We ran HSE06 on Ba2CrNbO6 in Fm-3m (remark: not the ground state) and found that its net magnetization is 0.30 μB/atom. We ran HSE03 on a Pt3Ni(11-20) slab in R-3m (5.4 Å thick film) and found that its net magnetization is 0.66 μB/atom. When a sheet of GdTe3 in Cmcm (1 layer) is calculated with rVV10, the net magnetization is 1.75 μB/atom. When a NiCu(10-10) slab in P6_3/mmc (4.3 Å thick film) is calculated with r2SCAN, the net magnetization is 0.28 μB/atom. When a diiron boride(100) slab in I4/mcm (10.0 Å thick film) is calculated with HSE06, the net magnetization is 1.69 μB/atom. We ran HSE06 on a Fe5Pt(11-20) slab in R-3m (5.8 Å thick film) (remark: not the ground state) and found that its net magnetization is 2.79 μB/atom. We ran BEEF-vdW on a Fe4Co3(10-11) slab in R-3m (10.1 Å thick film) and found that its net magnetization is 2.32 μB/atom. We ran r²SCAN+rVV10 on Mn3Cu4Ge2 in P-62m and found that its net magnetization is 1.19 μB/atom. We ran HISS on the (001) surface of Ni8Al in I4/mmm (7.0 Å film) (remark: doubtful: the run may have ended in a false, metastable or unconverged electronic or spin state) and found that its net magnetization is 0.78 μB/atom. When a sheet of VCdI4 in C2/m (2 layers) is calculated with v2-sregTM, the net magnetization is 0.50 μB/atom. When a Mn2Ag2AsS6(110) slab in C2/m (15.2 Å thick film) is calculated with HSE06 (remark: not the ground state), the net magnetization is 0.52 μB/atom. We ran HSE06 on a NbRhCoGa(110) slab in F-43m (6.4 Å thick film) and found that its net magnetization is 0.22 μB/atom. When a chromium tetraphosphide(001) slab in C2/c (10.6 Å thick film) is calculated with HSE06 (remark: doubtful), the net magnetization is 0.17 μB/atom. We ran PBEsol on an elpasolite Rb2NaCrF6(110) slab (5.9 Å thick film) and found that its net magnetization is 0.30 μB/atom. We ran r2SCAN on a LaFeSi2(001) slab in Cmcm (8.0 Å thick film) and found that its net magnetization is 0.46 μB/atom. We ran PBEsol on MnPt5 in C2/m (remark: not the ground state) and found that its net magnetization is 0.69 μB/atom.